2×1-reconstructed clean Ge(001) surface at +1.5% biaxial in-plane strain, reaction GeH4(g) → GeH3* + H* (dissociative adsorption) at the two atoms of one dimer (bare Ge and bare Ge), slab model with a 2.64 nm² lateral cell by rev-vdW-DF2//r²SCAN+rVV10 (remark: r2SCAN+rVV10 missed its lab check on barriers) => activation barrier from the adsorbed state 0.63 eV, TS energy vs. separated reactants 0.32 eV, reverse reaction barrier 1.63 eV, maximum uphill energy along the reaction pathway, from any state to any later one 0.63 eV
a-SiO₂ with a surface OH coverage of 4.1 per nm², reaction Si(OH)(OtBu)3 → C12H27O4Si* + H* (by O-H scission, opening one of the surface's Si-O bonds; Si(OH)(OtBu)3 = tris(tert-butoxy)(hydroxy)silane), 1.45 nm² of surface per supercell by ωB97M-V//r²SCAN+rVV10 (remark: r2SCAN+rVV10 missed its lab check on barriers; one patch of a glass that a learned potential made; the slab has a lower form) => E_a from the adsorbed state 1.30 eV, apparent activation energy relative to the separated reactants -0.26 eV
a-Al₂O₃ (F coverage: 7.2 nm⁻²), reaction F* + MoOCl4 → MoOFCl4* (bound by one of its O in the place of that F), 1.11 nm² of surface per supercell by rev-vdW-DF2//r²SCAN+rVV10 (remark: r2SCAN+rVV10 missed its lab check on barriers; includes a rearrangement of the surface; one patch of a glass that a learned potential made; the slab has a lower form) => E_a from the adsorbed state 1.07 eV
otherwise clean pseudomorphic Si₀.₅Ge₀.₅(001)-2×1 on Si (−2.0% in-plane strain), reaction CH2* → CH* + H* (decomposition of an adsorbed fragment; the group's H moves to a surface Si atom that is two bonds from its site) bridging the two atoms of one dimer (Si and Si), slab model with a 2.36 nm² lateral cell by HSE06-D3(BJ)//r²SCAN+rVV10 (remark: r2SCAN+rVV10 missed its lab check on barriers; one random arrangement of the alloy) => activation energy E_a 2.56 eV, reverse reaction barrier 2.06 eV
β-Si₃N₄(0001) with surface densities of 6.0 NH₂/nm² and 6.0 NH/nm², etch step (*N)2(*NH)SiF + CH2F2(g) → (*N)2SiF2 + *NH(CH2F) (CH2F2 breaking the Si-N back bond (to *NH)), periodic surface cell, 1.50 nm² in area by HSE06-D3(BJ)//r²SCAN+rVV10 (remark: r2SCAN+rVV10 missed its lab check on barriers) => intrinsic activation energy (relative to the adsorbed reactant) 4.24 eV, E_TS relative to the separated reactants 3.99 eV, effective activation energy E_a,eff (largest uphill climb from any state to a later one) 4.24 eV
amorphous HfO2 with 6.7 OH per nm², reaction O-H* + Ru(EtCp)(NC4H4) → O-Ru(EtCp)* + pyrrole (Ru(EtCp)(NC4H4) = (ethylcyclopentadienyl)(pyrrolyl)ruthenium), 1.19 nm² cell by ωB97M-V//r²SCAN+rVV10 (remark: r2SCAN+rVV10 missed its lab check on barriers; one patch of a glass that a learned potential made) => E_a from the adsorbed state 2.01 eV, apparent activation energy relative to the separated reactants -0.03 eV
Cl-covered Si(111), reaction P(SiH3)3(g) + Cl* → P(SiH3)2* + SiH3Cl(g) (exchange with a surface group; the two bonds swap partners) at a surface Si atom, 1.15 nm² cell by HSE06-D3(BJ)//r²SCAN+rVV10 with a ωB97M-V cluster correction (remark: not checked against measurements) => E_a (from the adsorbed state) 3.05 eV, energy of the transition state with respect to the infinitely separated reactants 2.63 eV, reverse energy barrier from the product state before desorption 2.44 eV, largest energy rise from any state to any later state along the reaction coordinate, including product desorption 3.05 eV
TiN (100), bare, reaction [C5H7O2]* + Mo(MeCp)(CO)2(NO) → [C5H7O2]Mo(MeCp)(CO)(NO)* + CO (Mo(MeCp)(CO)2(NO) = dicarbonyl(methylcyclopentadienyl)(nitrosyl)molybdenum) at a full inhibitor layer of acetylacetone (enol) (bound by Hacac → C5H7O2* + ½ H2; 3.4 per nm²), 1.78 nm² of surface per supercell by rev-vdW-DF2//r²SCAN+rVV10 (remark: not checked against measurements; from a constrained structure, not a true saddle; its electronic state is in doubt) => E_a from the adsorbed state 4.13 eV